Simulation summary

1. BC2N (space group P2221), +2% uniaxial strain along [001]: DFT-PBEsol lowest zone-centre optic mode frequency (negative when imaginary) 682.3 cm^-1, orientationally averaged electronic relative permittivity εr,∞ 5.700
2. ordered Sc0.8In0.2N (space group I4/mmm): DFT-PBE lowest zone-centre optic mode frequency (negative when imaginary) 110.3 cm^-1
3. niobium molybdenum silicide (NbMoSi4) (space group Cmmm): PET-OMat-S (machine-learned potential) lowest zone-centre optic mode frequency (negative when imaginary) 178.2 cm^-1
4. PbGe2Te3 (space group P-3m1): DFT-PBE lowest zone-centre optic mode frequency (negative when imaginary) -62.11 cm^-1
5. hexagonal BaTiO3 (space group P63/mmc), ε_[1-100] = -1%, uniaxial: rigid-ion Morse (force field) lowest zone-centre optic mode frequency (negative when imaginary) 68.87 cm^-1
6. Fe3Rh3AsP2 (space group Pm): MACE-MPA-0 (machine-learned potential) lowest zone-centre optic mode frequency (negative when imaginary) 75.36 cm^-1
7. Y2InN3 (space group Immm): DFT-PBEsol lowest zone-centre optic mode frequency (negative when imaginary) 103.2 cm^-1, orientationally averaged electronic relative permittivity εr,∞ 9.347, directionally averaged long-wavelength refractive index 3.057
8. ordered Ba0.5Ca0.5SnO3 (space group P4/mmm): DFT-PBE lowest zone-centre optic mode frequency (negative when imaginary) -151.8 cm^-1
9. sodium bismuth selenide (Na3BiSe3) (space group P213): PET-OMAD-S (machine-learned potential) lowest zone-centre optic mode frequency (negative when imaginary) 36.08 cm^-1
10. MgZnO2 (space group P-4m2), +2.4% biaxial strain in the (100) plane: rigid-ion Morse (force field) lowest zone-centre optic mode frequency (negative when imaginary) 186.7 cm^-1
11. magnesium zirconium oxide (MgZr2O5) (space group Cmcm): rigid-ion Morse (force field) lowest zone-centre optic mode frequency (negative when imaginary) 64.52 cm^-1
12. ordered Mg0.5Zn0.5Cl2 (space group P2/m): MACE-MPA-0+D3(BJ) (machine-learned potential) lowest zone-centre optic mode frequency (negative when imaginary) 86.33 cm^-1
13. gallium antimonide (GaSb), freestanding sheet: DFT (LDA) lowest zone-centre optic mode frequency (negative when imaginary) 51.38 cm^-1
14. thallium aluminum arsenide (TlAlAs2) (space group P4/mmm), under an applied pressure of 3 GPa: PET-MAD-S 1.6 (machine-learned potential) lowest zone-centre optic mode frequency (negative when imaginary) 40.47 cm^-1
15. lead hafnium tin oxide (Pb2HfSnO6) (space group P4/mmm), under an applied pressure of 5 GPa: DFT-PBE lowest zone-centre optic mode frequency (negative when imaginary) -100.8 cm^-1
16. cubic diamond (C), (111) in-plane biaxial strain of -0.5%: non-SCC DFTB (tight binding) lowest zone-centre optic mode frequency (negative when imaginary) 1374 cm^-1
17. Ba3Sc2O5F2 (space group I4/mmm): SevenNet-0 (machine-learned potential) lowest zone-centre optic mode frequency (negative when imaginary) 38.68 cm^-1
18. ordered In0.2Al0.8As0.6Sb0.4 (space group R3m): PET-OMat-S (machine-learned potential) lowest zone-centre optic mode frequency (negative when imaginary) 36.70 cm^-1
19. rock-salt TiN (space group Fm-3m), ε_[111] = -2.4%, uniaxial: DFT-PBE lowest zone-centre optic mode frequency (negative when imaginary) 515.5 cm^-1
20. HfSnO4 (space group P-4m2): MACE-MPA-0 (machine-learned potential) lowest zone-centre optic mode frequency (negative when imaginary) -52.58 cm^-1
21. Zn2PI (space group P3m1): MACE-MPA-0+D3(BJ) (machine-learned potential) lowest zone-centre optic mode frequency (negative when imaginary) 29.21 cm^-1
22. alpha-SnO (space group P4/nmm), -1% biaxial strain in the (001) plane: DFT (LDA) lowest zone-centre optic mode frequency (negative when imaginary) 116.4 cm^-1
23. ordered Ba0.8Sr0.2ZrO3 (space group Cmmm): MACE-MPA-0 (machine-learned potential) lowest zone-centre optic mode frequency (negative when imaginary) -71.07 cm^-1
24. InGaPBi (space group P3m1): MACE-MPA-0 (machine-learned potential) lowest zone-centre optic mode frequency (negative when imaginary) 45.93 cm^-1